{"formula": "unsupported 6-cation-layer (100) slab cleaved from ferroelectric o-Hf0.5Zr0.5O2 (Pca21)", "case": "polar axis c, Hf and Zr in alternate planes, 1×2 cell, bare, doped with 2 Gd for Hf and 1 O vacancy per 51 Å² cell, dopants in the outermost cation layer at the face with the lower vacuum level before doping", "xc": "PBEsol on r2SCAN+rVV10 geometries", "remark": "not checked against measurements; the doped film is only metastable", "solution energy (taking up bixbyite Gd2O3 and giving off monoclinic HfO2) [eV per Gd]": 0.016, "change on doping in the vacuum-level step (face with the higher vacuum level before doping minus face with the lower vacuum level before doping) [eV]": 1.26}
{"formula": "free-standing (001) slab of monoclinic (P21/c) HfO2 with 6 cation layers", "case": "2×1 cell, bare, doped with 2 Gd for Hf and 1 O vacancy per 53 Å² cell, dopants in the second cation layer", "xc": "r2SCAN+rVV10", "remark": "not checked against measurements; includes a move of the O vacancy to the surface", "solution energy (taking up bixbyite Gd2O3 and giving off monoclinic HfO2) [eV per Gd]": 0.387, "change on doping in the vacuum-level step (face near the dopants minus far face) [eV]": -1.11}